DFT results

When SnPbS2 (teallite, Pnma) is measured, the density is 6.57 g/cm³ (calculated from X-ray cell). SnPbS2 in Pm was studied in vdW-DF3-opt2, where its density equals 6.46 g/cm³ and its energy above competing phases equals 15 meV/atom.